1. low-density amorphous InGaZnO4 (5.24 g/cm³), O atom (bonded to 1 In, 1 Ga and 1 Zn; 3.05 Å from the defect) at an O vacancy (charge +2; the missing O was bonded to 2 Ga and 1 Zn; nearest metals Zn at 2.3 Å, Ga at 2.5 Å, Ga at 2.7 Å, In at 3.3 Å and Ga at 3.8 Å): LAK on r²SCAN geometries (remark: such values missed their lab check; a learned potential made the glass; includes a lasting rearrangement of the glass) ¹⁷O NMR quadrupolar coupling parameter C_Q 4.70 MHz
2. amorphous InGaZnO_x (In/Ga/Zn molar ratio 1/1/4), O atom (bonded to 2 In and 2 Zn; 3.09 Å from the defect) at an O vacancy (charge +2; the missing O was bonded to 1 In and 3 Zn; nearest metals In at 2.0 Å, Zn at 2.4 Å, Zn at 2.4 Å, Zn at 2.5 Å and Zn at 3.1 Å): r2SCAN (remark: such values missed their lab check; a learned potential made the glass) ¹⁷O NMR quadrupolar coupling parameter C_Q 2.14 MHz, asymmetry ηQ of the quadrupole coupling tensor 0.43
3. amorphous In-Ga-Zn oxide (In:Ga:Zn = 10:1:1), O atom (bonded to 4 In at 2.16 to 2.23 Å) (the higher in coupling of 2 such), defect-free, quenched sample 2: r2SCAN (remark: such values missed their lab check; a learned potential made the glass) ¹⁷O NMR quadrupolar coupling parameter C_Q 1.62 MHz, asymmetry ηQ of the quadrupole coupling tensor 0.59
4. amorphous In-Ga oxide (In:Ga = 3:1), O atom (bonded to 4 In at 2.13 to 2.40 Å), defect-free, quenched sample 3: LAK on r²SCAN geometries (remark: such values missed their lab check; a learned potential made the glass) ¹⁷O NMR quadrupolar coupling parameter C_Q -1.75 MHz
5. amorphous InGaZnO_x (In/Ga/Zn molar ratio 1/3/2), O atom (bonded to 1 In, 1 Ga and 2 Zn; 3.32 Å from the defect) at interstitial H (charge +1; as a hydroxyl; nearest metals Zn at 2.2 Å, Zn at 2.4 Å, Ga at 2.4 Å, Zn at 2.5 Å and Zn at 2.5 Å): r2SCAN (remark: such values missed their lab check; a learned potential made the glass) ¹⁷O NMR quadrupolar coupling parameter C_Q -3.21 MHz, asymmetry ηQ of the quadrupole coupling tensor 0.67
6. amorphous In-Ga-Zn oxide (In:Ga:Zn = 2:1:2), O atom (bonded to 2 In and 1 Ga; to 2 In, 1 Ga and 1 Zn without the defect; 2.78 Å from the defect) at an O vacancy holding one H (charge +1; as H on metal; the missing O was bonded to 3 In and 1 Ga; nearest metals Ga at 1.9 Å, In at 2.2 Å, In at 2.4 Å, In at 2.5 Å and Ga at 3.4 Å): LAK on r²SCAN geometries (remark: such values missed their lab check; a learned potential made the glass) ¹⁷O NMR quadrupolar coupling parameter C_Q 3.36 MHz
7. In2O3 in the amorphous state, O atom (bonded to 4 In; 3.58 Å from the defect) at an O vacancy holding one H (charge +1; as H on metal; the missing O was bonded to 3 In; nearest metals In at 1.9 Å, In at 2.0 Å, In at 2.9 Å, In at 3.6 Å and In at 3.7 Å): LAK on r²SCAN geometries (remark: such values missed their lab check; a learned potential made the glass) ¹⁷O NMR quadrupolar coupling parameter C_Q -2.95 MHz
8. amorphous InGaO_x (In/Ga = 1/1), O atom (bonded to 3 In and 1 Ga; 2.91 Å from the defect) at an O vacancy holding two H (charge 0; as two H on metals; the missing O was bonded to 1 In and 2 Ga; nearest metals Ga at 1.8 Å, In at 2.1 Å, Ga at 2.9 Å, Ga at 3.0 Å and Ga at 3.3 Å): r2SCAN (remark: such values missed their lab check; a learned potential made the glass; includes a lasting rearrangement of the glass) ¹⁷O NMR quadrupolar coupling parameter C_Q -2.50 MHz, asymmetry ηQ of the quadrupole coupling tensor 0.89